the aqueous reaction HCl + SiH(OSiH3)3 → H2 + SiCl(OSiH3)3 (undissociated molecules at 1 mol/L in pure water, no explicit solvent) was studied in r2SCAN-D4/SMD//B3LYP-D4 (remark: checked against only a few measurements), where its Gibbs energy of reaction at 25 °C equals -82.1 kJ/mol.
the aqueous reaction H3PO4 + B(OH)2(NHSiH3) → SiH3(NH2) + P(O)(OH)2(OB(OH)2) (undissociated molecules at 1 mol/L in pure water, no explicit solvent) was studied in PBE0-D3(BJ)/SMD//B3LYP-D4 (remark: checked against only a few measurements), where its Gibbs energy of reaction at 25 °C equals -6.6 kJ/mol.
Within ωB97M-V/C-PCM//B3LYP-D4, the aqueous reaction with reactants H2O2 and SiH(OSiH3)3 and products Si(OOH)(OSiH3)3 and H2 (un-ionized molecules at 1 M in pure water, without explicit solvation) (remark: checked against only a few measurements) is found to have a Gibbs energy of reaction at 25 °C of -69.6 kJ/mol.
Within DLPNO-CCSD(T)/CBS//B3LYP-D4 plus ωB97M-V/SMD solvation, the aqueous reaction with reactants H2O and GeHF(SiH3)2 and products H2 and GeF(OH)(SiH3)2 (un-ionized molecules at 1 M in pure water, without explicit solvation) (remark: checked against only a few measurements) is found to have a Gibbs energy of reaction at 25 °C of -11.8 kJ/mol.